Calculated properties

Crystal & Space group & Functional & Reflectance (450 nm) [%] & Reflectance (550 nm) [%] & Reflectance (633 nm) [%] & Reflectance (650 nm) [%] \\
\hline
Ir2Sn2Zn & Immm, #71 & r²SCAN & 38 & 41 & 49 & 51 \\
Au2Pd4Sr & I4/mmm, #139 & r²SCAN & 45 & 51 & 55 & 55 \\
Co2Sc & Fd-3m, #227 & r²SCAN & 59 & 57 & 62 & 63 \\
YIr3B2 & P6/mmm & r²SCAN & 46 & 57 & 55 & 53 \\
Cr3Mo2W & Cmmm, #65 & r²SCAN & 58 & 61 & 60 & 60 \\
Ga2Mg3PtY3 & P-62m, #189 & r²SCAN & 53 & 61 & 58 & 57 \\
YZrZn17 & R3m & r²SCAN & 61 & 57 & 57 & 58 \\
Ba3Nb2O5S2 & I4/mmm, #139 & r²SCAN & 14 & 9 & 3 & 3 \\
Ir2Mg3Sr & P6/mmm, #191 & r²SCAN & 51 & 54 & 52 & 52 \\
MgZn2Sb2 & P-3m1 & r²SCAN & 56 & 49 & 47 & 47 \\
CuGaMg & Pnma, #62 & r²SCAN & 67 & 65 & 68 & 69 \\
Au4PdSc5 & P4/mmm, #123 & r²SCAN & 25 & 30 & 52 & 55 \\
Ni4Sc3Si2Sn2 & Immm, #71 & r²SCAN & 50 & 53 & 48 & 48 \\
CuRbSe3Y & P21/m, #11 & r2SCAN+rVV10 & 18 & 12 & 13 & 14 \\
CuPd9Ta2 & P4/mmm, #123 & r²SCAN & 61 & 62 & 62 & 62 \\
Ni3Sc4Zn & P4/mmm, #123 & r²SCAN & 40 & 35 & 34 & 35 \\